{"formula": "Ru(PhEt)(chd) adsorbed on Ru(0001) precovered with 10.1 H per nm²", "case": "1.59 nm² cell, PhEt: ethylbenzene, chd: 1,3-cyclohexadiene", "xc": "rev-vdW-DF2", "remark": "this method missed its lab check on clean surfaces; the search may have missed a lower arrangement of the layer", "adsorption energy (negative if bound) [eV]": -1.58, "change in adsorption energy from the clean surface (positive if weaker) [eV]": 0.36}
{"formula": "O2/α-cristobalite SiO2(101), single-silanol density 4.9 nm⁻²", "case": "intact molecule, surface coverage 0.61 nm^-2", "xc": "r2SCAN+rVV10", "remark": "this method missed its lab check", "adsorption energy (negative if bound) [eV]": -0.16}
{"formula": "HNMe2 adsorbed on bare Cu2O(111)", "case": "intact molecule, surface coverage 0.81 nm^-2", "xc": "r2SCAN+rVV10", "adsorption energy (negative if bound) [eV]": -1.88}
{"formula": "MoOCl4 on an amorphous HfO2 film surface with [OH] = 6.7 nm⁻²", "case": "intact molecule, surface coverage 0.84 nm^-2", "xc": "HSE06-D3//r2SCAN+rVV10", "remark": "not checked against measurements; one small patch, and a learned potential made the glass; at best metastable, as a reacted form is lower in r2SCAN+rVV10; a bond of the surface opens", "adsorption energy (negative if bound) [eV]": -2.27}
{"formula": "MoO2Cl on Si-precovered Mo(110) (16.9 Si/nm²)", "case": "1.12 nm² surface supercell", "xc": "RPBE//rev-vdW-DF2", "remark": "the same calculation in rev-vdW-DF2 missed its lab check on clean surfaces", "adsorption energy (negative if bound) [eV]": -2.40}
{"formula": "BCl3 adsorbed on Si(100)-(2×1), with one NH2 and one H on each dimer, and every NH2 on the same side of the row", "case": "coverage 0.85 per nm², intact", "xc": "rev-vdW-DF2//r2SCAN+rVV10", "remark": "not checked against measurements", "adsorption energy (negative if bound) [eV]": -1.43}
{"formula": "SiHCl3* on Si-terminated C54-TiSi2(111)", "xc": "rev-vdW-DF2", "remark": "this method missed its lab check; an adsorbed state has a lower form, perhaps behind a barrier; a pose with a barely broken bond is lower; some starts fell apart, so it may be short-lived", "adsorption energy (negative if bound) [eV]": -0.37, "formation energy (against HCl(g), SiH4(g) and H2(g)) [eV]": -2.79}
{"formula": "H2O on amorphous Si3N4 bearing NH2 and NH at 4.3 and 4.3 per nm², respectively", "case": "intact molecule, surface coverage 0.86 nm^-2", "xc": "r2SCAN+rVV10", "remark": "not checked against measurements; one small patch, and a learned potential made the glass; the surface is metastable, as it has a lower form", "adsorption energy (negative if bound) [eV]": -0.75}
{"formula": "AlCl3 on the bare aluminum (111) surface", "case": "intact molecule, surface coverage 0.91 nm^-2", "xc": "RPA@PBEsol//r2SCAN+rVV10", "remark": "not checked against measurements; counts from the monomer, though the vapour can be largely dimers", "adsorption energy (negative if bound) [eV]": -0.92}
{"formula": "SiMe3(NHSiMe3) adsorbed on bare MgO(100)", "case": "intact molecule, surface coverage 0.71 nm^-2", "xc": "ωB97M-V//r2SCAN+rVV10", "remark": "not checked against measurements", "adsorption energy (negative if bound) [eV]": -0.78}
{"formula": "Ru(acac)3 adsorbate on a clean Co(0001) slab", "case": "intact molecule, surface coverage 0.68 nm^-2", "xc": "vdW-DF2", "remark": "the same calculation in r2SCAN+rVV10 missed its lab check", "adsorption energy (negative if bound) [eV]": -0.12}
{"formula": "NH3 adsorbed on AlN(10-10), with one NH2 on each top Al and one H on each top N", "case": "coverage 1.08 per nm², intact", "xc": "r2SCAN+rVV10", "remark": "not checked against measurements", "adsorption energy (negative if bound) [eV]": -0.36}
{"formula": "AsH3 on an amorphous Al2O3 film surface with [OH] = 7.2 nm⁻²", "case": "intact molecule, surface coverage 0.90 nm^-2", "xc": "r2SCAN+rVV10", "remark": "not checked against measurements; one small patch, and a learned potential made the glass; the surface is metastable, as it has a lower form", "adsorption energy (negative if bound) [eV]": -0.40}
{"formula": "cyclo[CH2CH2CH2CH2CH2]* on Si-terminated NiSi2(111)", "xc": "optB88-vdW//rev-vdW-DF2", "remark": "the same calculation in rev-vdW-DF2 missed its lab check", "adsorption energy (negative if bound) [eV]": -0.49, "formation energy (against CH4(g) and H2(g)) [eV]": 2.98}
{"formula": "O2 adsorbed on the hydroxylated bixbyite Y2O3 (111) surface (3.1 bridging OH nm⁻²)", "case": "intact molecule, surface coverage 0.52 nm^-2", "xc": "RPBE-D3//r2SCAN+rVV10", "remark": "not checked against measurements; the gap nearly closes, so it's sensitive to the cell and method", "adsorption energy (negative if bound) [eV]": -0.14}
{"formula": "SF4(ads) on freestanding ML-MoS2", "case": "intact molecule, surface coverage 0.72 nm^-2", "xc": "HSE06-D3//r2SCAN+rVV10", "remark": "not checked against measurements", "adsorption energy (negative if bound) [eV]": -0.34}